* hydroxylated α-cristobalite SiO$_{2}$(101) (single silanols, 4.9 OH/nm²), band of the twist of CH2 bonded to C and Zn (mixed with the rock of CH3 bonded to C; one mode per cell) at the reacting site after the step Hf-O-H* + ZnEt2 → Hf-O-ZnEt* + C2H6 (earlier: HfCl4 binds at O-H and loses Cl as HCl, then H2O replaces the grafted group's Cl with OH, releasing HCl (three times)), computational cell 1.6 nm² in area: DFT-PBEsol (remark: such values missed their lab check in r2SCAN+rVV10; another conformer than in r2SCAN+rVV10; the product may have lower forms) ω$_{harm}$ 1201 cm^-1